formula	space group	functional	remark	hole mass (harmonic mean over directions) [m_e]
CsAg2Cl2I	P21/m	PBEsol	doubtful	1.812
LuFrSe₂	P6₃/mmc, No. 194	r2SCAN+SOC	-	0.490